Task: estimate the r2SCAN+D3(BJ)-ATM result for CuGeNO in Pmc2₁, No. 26.
Answer: mean atomic volume 13.0 Å3/atom